MACE-MPA-0 (machine-learned potential) gives LaCrRh6 in P4/mmm an arithmetic mean of the Voigt and Reuss shear moduli of 68.00 GPa, a Young's modulus (Voigt–Reuss–Hill average) of 179.9 GPa, a C11 of 252.2 GPa, a C12 of 131.7 GPa, a C13 of 125.5 GPa and a C33 of 250.0 GPa.

PET-MAD-S 1.6 (machine-learned potential) predicts that Mg3Pd4Sn2 in P-3m1 has an arithmetic mean of the Voigt and Reuss shear moduli of 30.69 GPa, a Young's modulus (Voigt–Reuss–Hill average) of 83.18 GPa, a C11 of 174.8 GPa, a C12 of 70.32 GPa, a C13 of 50.39 GPa and a C33 of 170.1 GPa.

SevenNet-0 (machine-learned potential) gives Ga3Al2P4As in R3m an arithmetic mean of the Voigt and Reuss shear moduli of 30.35 GPa, a Young's modulus (Voigt–Reuss–Hill average) of 80.24 GPa, a C11 of 118.4 GPa, a C12 of 54.89 GPa, a C13 of 50.17 GPa and a C33 of 128.5 GPa.

SevenNet-l3i5+D3(BJ) (machine-learned potential) predicts that C24Cl16N2 in P2_1/c has an arithmetic mean of the Voigt and Reuss shear moduli of 2.75 GPa, a Young's modulus (Voigt–Reuss–Hill average) of 7.50 GPa and a ν_VRH of 0.364.

rVV10 predicts that C10H4F2O2Te in Pnma has an arithmetic mean of the Voigt and Reuss shear moduli of 4.97 GPa, a Young's modulus (Voigt–Reuss–Hill average) of 13.31 GPa and a ν_VRH of 0.340.

rVV10 predicts that carbon disulfide (CS2) in P4_2/mnm has an arithmetic mean of the Voigt and Reuss shear moduli of 1.86 GPa, a Young's modulus (Voigt–Reuss–Hill average) of 5.17 GPa, a C11 of 7.91 GPa, a C12 of 7.34 GPa and a C13 of 6.75 GPa.

PBEsol predicts that In2GaAlAs4 in P3m1 has an arithmetic mean of the Voigt and Reuss shear moduli of 30.66 GPa, a Young's modulus (Voigt–Reuss–Hill average) of 78.84 GPa, a C11 of 104.7 GPa, a C12 of 44.08 GPa, a C13 of 31.92 GPa and a C33 of 127.3 GPa.

LDA predicts that CO2 in P42/mnm (at 4 GPa) has an arithmetic mean of the Voigt and Reuss shear moduli of 14.01 GPa, a Young's modulus (Voigt–Reuss–Hill average) of 37.49 GPa, a C11 of 43.70 GPa, a C12 of 36.01 GPa and a C13 of 33.30 GPa. Experimentally, CO2 (solid, Pa-3) at ambient pressure has a Young's modulus of 13.12 GPa (80 K).

HSE06 predicts that CaNiO in P4_2/mmc has an arithmetic mean of the Voigt and Reuss shear moduli of 52.36 GPa, a Young's modulus (Voigt–Reuss–Hill average) of 133.8 GPa, a C11 of 284.9 GPa, a C12 of 48.87 GPa, a C13 of 37.86 GPa and a C33 of 138.0 GPa.

MACE-MPA-0 (machine-learned potential) gives half-Heusler LiInGe an arithmetic mean of the Voigt and Reuss shear moduli of 21.71 GPa, a Young's modulus (Voigt–Reuss–Hill average) of 55.79 GPa, a C11 of 67.58 GPa, a C12 of 30.97 GPa, a C44 of 24.33 GPa and a ν_VRH of 0.285.

PET-OMat-S (machine-learned potential) gives Lu4PdPtN4 in Cmmm an arithmetic mean of the Voigt and Reuss shear moduli of 91.98 GPa, a Young's modulus (Voigt–Reuss–Hill average) of 230.8 GPa, a ν_VRH of 0.254, a polycrystalline longitudinal sound velocity of 4.740 km/s, a S-wave velocity of the polycrystalline material of 2.720 km/s and a θD from the mean sound velocity of 372.1 K.

PET-OMAD-S+D3(BJ) (machine-learned potential) gives Hg2SnSiP4 in I-4 (using the Hg2GeSiP4 cell parameters) an arithmetic mean of the Voigt and Reuss shear moduli of 28.98 GPa, a Young's modulus (Voigt–Reuss–Hill average) of 79.79 GPa, a C11 of 137.8 GPa, a C12 of 95.34 GPa, a C13 of 96.40 GPa and a C33 of 122.1 GPa.

LDA predicts that MgCdS2 in P4/mmm has an arithmetic mean of the Voigt and Reuss shear moduli of 47.04 GPa, a Young's modulus (Voigt–Reuss–Hill average) of 119.9 GPa, a C11 of 151.0 GPa, a C12 of 61.16 GPa, a C13 of 53.31 GPa and a C33 of 158.3 GPa.

rVV10 gives C20H8I2Mn2O8S2 in P-1 an arithmetic mean of the Voigt and Reuss shear moduli of 5.77 GPa, a Young's modulus (Voigt–Reuss–Hill average) of 15.16 GPa and a ν_VRH of 0.314.

MACE-MPA-0 (machine-learned potential) gives TaNbMo2 in Pmmm an arithmetic mean of the Voigt and Reuss shear moduli of 77.82 GPa, a Young's modulus (Voigt–Reuss–Hill average) of 211.5 GPa, a ν_VRH of 0.359, a polycrystalline longitudinal sound velocity of 5.546 km/s, a S-wave velocity of the polycrystalline material of 2.600 km/s and a θD from the mean sound velocity of 340.3 K.

SevenNet-0 (machine-learned potential) predicts that HfNiGa2 in Cmcm has an arithmetic mean of the Voigt and Reuss shear moduli of 31.30 GPa, a Young's modulus (Voigt–Reuss–Hill average) of 87.19 GPa, a ν_VRH of 0.393, a polycrystalline longitudinal sound velocity of 4.171 km/s, a S-wave velocity of the polycrystalline material of 1.753 km/s and a θD from the mean sound velocity of 237.5 K.